## La₂Sc in R32, (101̄0) face, thickness t = 5.3 Å
DFT-LDA results
work function: 3.23 eV

## PbAl₂ZrO₆ in P3̄m1, (101̄0) face, thickness t = 6.0 Å
r²SCAN+rVV10 results
calculated smallest direct gap: 2.565 eV

## NbWMo4 in Cmm2, (100) surface, 6.3 Å film
rev-vdW-DF2 results
near-Fermi-level density of states (DOS, window half-width ≈ 0.2 eV): 1.049 states/eV per atom

## Y3Pt2Si3 in Cmcm, As substituting for Si (9-fold site), 1 in 18
r²SCAN+SOC results
near-Fermi-level density of states (DOS, window half-width ≈ 0.4 eV): 0.348 states/eV per atom

## Zr₂TaGe₂ in P4/mbm, (1 0 0) face, thickness t = 10.4 Å
r²SCAN+SOC results
work function: 3.79 eV

## DySe in Fm3̄m
HISS results
highest spin moment of any atom: 4.053 Bohr magnetons

## Ag₂SnBiTe₄ in P2/m, antimony-on-bismuth substitution, substitution level 1/4
r²SCAN+SOC results
remark: doubtful: it includes the strain energy of another functional's geometry
substitution energy E_sub: 0.12 eV

## Y₄RuCu₂Zn in R3̄m, cobalt-on-copper substitution, substitution level 1/8
r²SCAN results
near-Fermi-level density of states (DOS, window half-width ≈ 0.4 eV): 0.622 states/eV per atom

## stannite Cu₂CdSiTe₄, zirconium-on-copper substitution, substitution level 1/8
GGA-PBEsol results
calculated widest gap in the density of states around EF: 0.243 eV
calculated HOMO-LUMO gap: 0.000 eV

## IrRh₃ in Pm3̄m, (1 1 1) face, thickness t = 10.9 Å
DFT-LDA results
near-Fermi-level density of states (DOS, window half-width ≈ 0.2 eV): 1.486 states/eV per atom

## L21 Ni₂CuSb, (1 1 0) face, thickness t = 10.4 Å
MS-B86bl results
work function: 4.53 eV

## Sr₂MgV₂O₈ in R3̄m
WC results
remark: doubtful: it includes the strain energy of another functional's geometry
heat of formation: -2.70 eV per atom